Simulation summary

We ran DFT (r2SCAN) on Ge substituting for Se (next to 2 Ti and 1 Zr) in ZrTiSe4 in P2/m (1 in 16) (remark: doubtful: it includes the strain energy of another functional's geometry) and found that its substitution energy is 3.4 eV.
We ran SCAN+rVV10 on substitutional Sn on the Sb site (Sn_Sb) (site 3 of 6) in Ga2InSb3 in P3m1, no. 156 (site fraction 1/18) (remark: doubtful: it includes the strain energy of another functional's geometry) and found that its substitution energy is 0.4 eV.
When substitutional Pb on the Ta site (Pb_Ta) in M-gadolinium orthotantalate (site fraction 1/4) is calculated with DFT (PBEsol), the substitution energy is 9.3 eV.
When substitutional Pb on the Sn site (Pb_Sn) in Ag2MnS4Sn in I-42m, no. 121 (site fraction 1/4) is calculated with PET-OMat-S (machine-learned potential), the substitution energy is 0.8 eV.